Relaxed structures from a DFT study of the reaction C2H5* → H* + C2H4(g) (β-hydride elimination; the group's β H atom goes to the Si atom that bore the alkyl) at the two atoms of one dimer (Si-C2H5 and Si-H) on otherwise H-covered 3C-SiC(001)-2×1

They can include metastable forms and reference structures, such as a clean host or a free molecule. Learned potentials proposed many of the starting structures, and made any amorphous part.

A slab (C50H36Si64), relaxed in r2SCAN+rVV10 with the first 48 atoms held:
150
Lattice="12.311 0 0 0 12.311 0 0 0 25" pbc="T T F"
H 1.539 1.739 6
H 4.617 1.739 6
H 7.694 1.739 6
H 10.772 1.739 6
H 1.539 4.416 6
H 4.617 4.416 6
H 7.694 4.416 6
H 10.772 4.416 6
H 1.539 7.895 6
H 4.617 7.895 6
H 7.694 7.895 6
H 10.772 7.895 6
H 1.539 10.572 6
H 4.617 10.572 6
H 7.694 10.572 6
H 10.772 10.572 6
Si 1.539 1.21 7.393
Si 4.617 1.21 7.393
Si 7.694 1.21 7.393
Si 10.772 1.21 7.393
Si 1.539 4.946 7.393
Si 4.617 4.946 7.393
Si 7.694 4.946 7.393
Si 10.772 4.946 7.393
Si 1.539 7.365 7.393
Si 4.617 7.365 7.393
Si 7.694 7.365 7.393
Si 10.772 7.365 7.393
Si 1.539 11.101 7.393
Si 4.617 11.101 7.393
Si 7.694 11.101 7.393
Si 10.772 11.101 7.393
C 0 1.539 8.399
C 3.078 1.539 8.399
C 6.156 1.539 8.399
C 9.233 1.539 8.399
C 0 4.617 8.399
C 3.078 4.617 8.399
C 6.156 4.617 8.399
C 9.233 4.617 8.399
C 0 7.694 8.399
C 3.078 7.694 8.399
C 6.156 7.694 8.399
C 9.233 7.694 8.399
C 0 10.772 8.399
C 3.078 10.772 8.399
C 6.156 10.772 8.399
C 9.233 10.772 8.399
Si 3.091 0 9.526
Si 6.144 0 9.526
Si 9.246 0 9.526
Si 12.3 0 9.526
Si 3.091 3.078 9.457
Si 6.144 3.078 9.457
Si 9.243 3.078 9.457
Si 12.299 3.077 9.455
Si 3.091 6.155 9.528
Si 6.143 6.155 9.528
Si 9.243 6.156 9.528
Si 12.298 6.155 9.525
Si 3.091 9.233 9.458
Si 6.144 9.233 9.457
Si 9.243 9.233 9.457
Si 12.299 9.234 9.455
C 1.539 3.077 10.532
C 7.692 3.08 10.536
C 1.539 9.234 10.532
C 7.692 9.231 10.536
C 1.54 0 10.575
C 4.617 0 10.628
C 7.696 0 10.573
C 10.773 0 10.627
C 4.618 3.08 10.59
C 10.773 3.075 10.582
C 1.538 6.156 10.574
C 4.618 6.156 10.632
C 7.691 6.156 10.579
C 10.772 6.155 10.624
C 4.618 9.231 10.59
C 10.773 9.236 10.582
Si 1.54 1.552 11.623
Si 7.696 1.552 11.621
Si 1.536 4.602 11.62
Si 7.689 4.606 11.631
Si 1.537 7.709 11.62
Si 7.689 7.705 11.631
Si 1.539 10.759 11.622
Si 7.695 10.759 11.621
Si 4.618 1.552 11.717
Si 10.773 1.551 11.715
Si 4.62 4.607 11.726
Si 10.771 4.6 11.709
Si 4.62 7.704 11.726
Si 10.771 7.711 11.709
Si 4.618 10.759 11.718
Si 10.773 10.76 11.715
C 9.217 4.606 12.749
C 9.218 7.706 12.749
C 0.021 1.545 12.759
C 3.059 1.546 12.761
C 6.178 1.544 12.757
C 9.215 1.545 12.758
C 0.015 4.607 12.753
C 3.054 4.609 12.758
C 6.174 4.617 12.783
C 0.015 7.704 12.753
C 3.054 7.701 12.758
C 6.174 7.694 12.782
C 0.02 10.766 12.758
C 3.059 10.765 12.76
C 6.178 10.767 12.757
C 9.215 10.766 12.758
Si 0.348 0 13.788
Si 2.73 0 13.789
Si 6.506 0 13.787
Si 8.887 0 13.787
Si 0.346 3.078 13.802
Si 2.727 3.079 13.803
Si 6.509 3.071 13.805
Si 8.89 3.079 13.8
Si 0.336 6.156 13.775
Si 2.703 6.156 13.773
Si 6.523 6.156 13.841
Si 8.9 6.156 13.771
Si 0.345 9.233 13.802
Si 2.727 9.232 13.803
Si 6.509 9.24 13.805
Si 8.89 9.232 13.801
H 3.439 0.001 15.094
H 5.795 0 15.091
H 9.596 -0.001 15.093
H 11.95 0 15.093
H 5.801 3.032 15.11
H 3.446 3.084 15.105
H 9.608 3.083 15.101
H 11.942 3.079 15.105
H 3.347 6.155 15.104
H 9.648 6.157 15.055
H 11.957 6.156 15.09
H 3.447 9.226 15.104
H 9.607 9.229 15.102
H 11.941 9.232 15.104
H 5.802 9.277 15.111
C 5.854 6.15 15.615
H 5.212 5.274 15.739
H 5.203 7.017 15.749
H 7.608 5.284 16.589
H 7.574 7.041 16.623
C 6.947 6.149 16.687
H 6.508 6.121 17.687

A slab (C48H32Si64), relaxed in r2SCAN+rVV10 with the first 48 atoms held:
144
Lattice="12.311 0 0 0 12.311 0 0 0 25" pbc="T T F"
H 1.539 1.739 6
H 4.617 1.739 6
H 7.694 1.739 6
H 10.772 1.739 6
H 1.539 4.416 6
H 4.617 4.416 6
H 7.694 4.416 6
H 10.772 4.416 6
H 1.539 7.895 6
H 4.617 7.895 6
H 7.694 7.895 6
H 10.772 7.895 6
H 1.539 10.572 6
H 4.617 10.572 6
H 7.694 10.572 6
H 10.772 10.572 6
Si 1.539 1.21 7.393
Si 4.617 1.21 7.393
Si 7.694 1.21 7.393
Si 10.772 1.21 7.393
Si 1.539 4.946 7.393
Si 4.617 4.946 7.393
Si 7.694 4.946 7.393
Si 10.772 4.946 7.393
Si 1.539 7.365 7.393
Si 4.617 7.365 7.393
Si 7.694 7.365 7.393
Si 10.772 7.365 7.393
Si 1.539 11.101 7.393
Si 4.617 11.101 7.393
Si 7.694 11.101 7.393
Si 10.772 11.101 7.393
C 0 1.539 8.399
C 3.078 1.539 8.399
C 6.156 1.539 8.399
C 9.233 1.539 8.399
C 0 4.617 8.399
C 3.078 4.617 8.399
C 6.156 4.617 8.399
C 9.233 4.617 8.399
C 0 7.694 8.399
C 3.078 7.694 8.399
C 6.156 7.694 8.399
C 9.233 7.694 8.399
C 0 10.772 8.399
C 3.078 10.772 8.399
C 6.156 10.772 8.399
C 9.233 10.772 8.399
Si 3.09 0 9.526
Si 6.144 0 9.527
Si 9.244 0 9.527
Si 12.299 0 9.527
Si 3.09 3.078 9.456
Si 6.148 3.078 9.459
Si 9.241 3.078 9.458
Si 12.301 3.077 9.456
Si 3.09 6.155 9.526
Si 6.142 6.155 9.524
Si 9.243 6.155 9.524
Si 12.3 6.155 9.526
Si 3.09 9.233 9.456
Si 6.148 9.233 9.459
Si 9.241 9.233 9.458
Si 12.301 9.234 9.456
C 1.54 3.078 10.534
C 7.697 3.087 10.542
C 1.539 9.233 10.534
C 7.697 9.225 10.542
C 1.539 0 10.575
C 4.616 0 10.627
C 7.694 0 10.577
C 10.771 0 10.628
C 4.617 3.075 10.584
C 10.771 3.075 10.584
C 1.539 6.155 10.577
C 4.616 6.156 10.625
C 7.694 6.156 10.568
C 10.77 6.155 10.626
C 4.617 9.236 10.584
C 10.771 9.236 10.585
Si 1.539 1.552 11.623
Si 7.692 1.555 11.624
Si 1.541 4.604 11.625
Si 7.675 4.627 11.635
Si 1.542 7.707 11.625
Si 7.675 7.684 11.635
Si 1.539 10.759 11.623
Si 7.691 10.756 11.624
Si 4.616 1.55 11.717
Si 10.772 1.55 11.719
Si 4.622 4.599 11.711
Si 10.775 4.598 11.706
Si 4.622 7.712 11.711
Si 10.775 7.713 11.706
Si 4.617 10.761 11.717
Si 10.771 10.761 11.719
C 0.02 1.545 12.759
C 3.057 1.545 12.759
C 6.173 1.546 12.76
C 9.213 1.546 12.761
C 0.015 4.607 12.756
C 3.063 4.609 12.76
C 6.179 4.629 12.764
C 9.208 4.612 12.762
C 0.015 7.704 12.756
C 3.063 7.703 12.76
C 6.179 7.682 12.764
C 9.208 7.699 12.762
C 0.02 10.766 12.759
C 3.057 10.766 12.759
C 6.173 10.766 12.76
C 9.213 10.765 12.761
Si 0.348 0 13.789
Si 2.73 0 13.789
Si 6.5 0 13.789
Si 8.882 0 13.791
Si 0.349 3.077 13.805
Si 2.732 3.078 13.807
Si 6.491 3.087 13.799
Si 8.872 3.072 13.808
Si 0.362 6.156 13.775
Si 2.732 6.156 13.791
Si 9.084 6.156 13.766
Si 0.348 9.234 13.805
Si 2.731 9.233 13.807
Si 6.491 9.224 13.799
Si 8.872 9.239 13.808
Si 6.045 6.156 13.946
H 7.647 6.156 14.507
H 9.855 6.156 15.029
H 3.439 0 15.094
H 5.794 0 15.096
H 9.593 0 15.095
H 11.949 0 15.094
H 3.444 3.076 15.109
H 5.79 3.092 15.108
H 9.591 3.088 15.108
H 11.941 3.079 15.105
H 3.346 6.156 15.14
H 12.015 6.156 15.106
H 3.444 9.235 15.109
H 5.79 9.219 15.108
H 9.591 9.223 15.108
H 11.939 9.232 15.104
